At the mTASK level, Cs2Sr2BiAs (No. 99) (remark: doubtful) shows a hole mass (harmonic mean over directions) of 1.437 m_e.
At the GGA-PBEsol level, ZnGa2SeS3 (No. 8) (remark: doubtful) shows a hole mass (harmonic mean over directions) of 0.375 m_e.